First-principles data

- Pd2Si in P-62m, No. 189, B_i defect, in 1 bar B2H6 + 1 bar H2, provided no compound precipitates: r2SCAN+rVV10 on rescaled r2SCAN geometries (remark: not checked against measurements) log10 of the solubility in B atoms per host atom (100 °C) -6.3
- ScAl in Pm-3m, interstitial B, under 1 bar each of B2H6 and H2, if no compound forms: r²SCAN (remark: not checked against measurements) log10 of the solubility in B atoms per host atom (100 °C) -6.7